Computed values

Crystal  Space group  Theory  Remark  Alloy formation enthalpy from the Pm-3m parent compounds Ca3SiO and Ca3CO [meV/atom]
Ca6SiCO2  Fm-3m, cubic  PBEsol  doubtful: it includes the strain energy of another functional's geometry  15.19